DFT results

| compound | symmetry | functional | result | experimental value |
|---|---|---|---|---|
| Cs3NpSn2Te6 | C2/m | r²SCAN+rVV10 | magnetic moment per atom 0.00 μB/atom | - |
| CaGe(PO4)2 | C2/c | r2SCAN | G 61.9 GPa; Young modulus 152 GPa; Poisson's ratio σ 0.23; density 3.63 g cm⁻³; bulk modulus under hydrostatic loading 82.1 GPa; universal anisotropy index A^U 0.73 | - |
| MgZr5In6 | C2/m | r2SCAN | average interband dielectric loss factor ε″ over the 800–2500 nm band 30 | - |
| Ca2IrH5 | I4mm | r2SCAN | G 40.1 GPa; Young modulus 97.1 GPa; Poisson's ratio σ 0.21; density 4.90 g cm⁻³; bulk modulus under hydrostatic loading 55.9 GPa; universal anisotropy index A^U 0.12 | Ca2IrH5 (fluorite-type metal lattice, Fm-3m): density = 4.8 g/cm³ |
| P2TeO6F2 | P-3 | r²SCAN+rVV10 | ab-plane effective electron mass 2.1 m_e; m_e*[001] 4.4 m_e | - |
| Bi2Sn2O7 | Cc | r²SCAN shifted to the HSE06 gap | photon energy at which the direct absorption coefficient reaches 1 μm⁻¹ 4.07 eV; calculated absorption onset energy minus bandgap 0.32 eV; photon energy at which the direct absorption coefficient reaches 10 μm⁻¹ 4.39 eV; coefficient of direct absorption for 589 nm light 0.00 per μm; limiting efficiency of a 0.5-micrometre-thick solar cell based on the direct absorption spectrum 0.1 % | - |
| Hf4IrAs | P4/mcc | r2SCAN | σ_abs/V for a small spherical nanoparticle in water at λ = 400–700 nm 15 μm²/μm³; σ_abs/V for a small spherical nanoparticle in water at λ = 700–1350 nm 5.1 μm²/μm³ | - |
| HfAuZn | P-6m2 | r2SCAN | hyperbolic bandwidth 0.00 eV; average interband dielectric loss factor ε″ over the 800–2500 nm band 25 | - |
| lautite (CuAsS) | Pnma | HSE06 | calculated band gap E_g 0.58 eV | - |
| ZrNiP | P6_3/mmc | r2SCAN | plasma frequency ω_p 4.06 eV; square root of the mean-square Fermi velocity 4.07 ×10⁵ m/s; bulk resistivity × electron mean free path 13.1 ×10⁻¹⁶ Ω m²; minimum plasma energy ħω_p 3.84 eV; ħω_p (max) 4.46 eV; ρλ product along the best axis 11.9 ×10⁻¹⁶ Ω m² | - |
| LaSnOS2 | P4/nmm | r2SCAN | avg. Bader charge (La) 2.07 e; avg. Bader charge (Sn) 1.31 e; avg. Bader charge (O) -1.33 e; avg. Bader charge (S) -1.03 e | - |
| RbWAsO6 | P312 | r2SCAN | ΔE_f -1.89 eV per atom | - |
| Ni2InGa5 | Immm | r2SCAN | NN Ni–Ga separation 2.36 Å; NN Ni–In separation 2.71 Å | - |
| Ba2NdCu3O6 | P4/mmm | r²SCAN+U | principal component of the electric field gradient at the barium site 14.1 ×10²¹ V/m²; asymmetry parameter η of the Ba EFG tensor 0.00; magnitude of the Ba quadrupole coupling constant 80.3 MHz; maximum barium nuclear quadrupole resonance (NQR) frequency 40.1 MHz | - |
| Ca2Pt4ZnGa3 | P-4m2 | r2SCAN | bulk modulus B_0 118 GPa | - |
| Ti3RhC | Imma | r2SCAN | DOS(E_F) 0.67 per eV per atom | - |